Computed values

At the MACE-MPA-0 (machine-learned potential) level, scandium tantalate(100) surface (space group Pmn2<sub>1</sub>) (7.8 Å film) shows a surface energy of 0.54 J/m².